According to r²SCAN+rVV10, PbVO₃Cl (100) in No. 62 (Pb termination above O) has a surface energy of 0.33 J/m². According to r²SCAN with HSE06 band edges, a Fe(Zn) center in Zn₃InGaO₆ in No. 160 (Wyck. 3a, frac. coords. 0 0 0.12) (remark: further charges may be stable) has an emission width at 300 K (electron capture at charge +2) of 0.65 eV. At the r²SCAN with HSE06 band edges level, a Ge(As) center in orthorhombic As₂O₅ (Wyck. 4a, frac. coords. 0.12 0.65 0.9) shows a unpaired electrons (charge +1) of 0.00, a unpaired electrons (charge 0) of 1 and a unpaired electrons (charge -1) of 0.00. According to r²SCAN with HSE06 band edges, a Kᵢ center in HfO₂ in No. 29 (remark: further charges may be stable) has a zero phonon line (hole capture at charge 0) of 4.61 eV, a relaxation energy (hole capture at charge 0) of 1.22 eV, a mean phonon energy (hole capture at charge 0) of 57 meV, a lower bound on the Huang Rhys factor (hole capture at charge 0) of 21.4, a classical barrier to nonradiative capture (hole capture at charge 0) of 2.36 eV and an emission peak if radiative (hole capture at charge 0) of 3.39 eV.